## As2B3InP2 [Amm2, no. 38], neutral phosphorus antisite on the arsenic site (P_As), vs. pure elements, 72 atoms/cell
r2SCAN results
energy of formation: -0.48 eV

## Sn5Se5S [C2/m], (100) surface, 12.2 Å film
PET-OMAD-S (machine-learned potential) results
surface energy σ: 0.53 J/m²